First-principles data

AlN (#186), Be replacing Al at a screw-type threading dislocation with a c-type Burgers vector, Burgers vector b = [0001], ξ ∥ [0001], most stable core structure found, defect spacing of 10.0 Å along the dislocation line
functional: r²SCAN
distance from Be to its nearest atom (in the bulk, charge -1): 1.82 Å
Löwdin charge of Be (in the bulk, charge -1): 1.57 e